First-principles data

With r2SCAN, we obtain for Zn2MoO5 (Immm) a net spin moment of 0.00 μB/atom.
Calculations on MgTaO3 (Pbcn) with r2SCAN yield a net spin moment of 0.00 μB/atom.